| Compound | Space group | System | Functional | Remark | Density of states within about 0.2 eV of the Fermi level [states/eV per atom] |
|---|---|---|---|---|---|
| Hf$_{2}$Te$_{3}$ | P2$_{1}$/m, No. 11 | - | PBEsol | doubtful | 0.489 |
| Al$_{2}$ZnPtY | I4mm, No. 107 | (100) facet, 12.2 Å thick film | PBEsol | - | 0.685 |